ZnTa2O6 [C2]; GGA-PBEsol; mean interatomic distance between tantalum and its 2 nearest neighbouring atoms 1.845 Å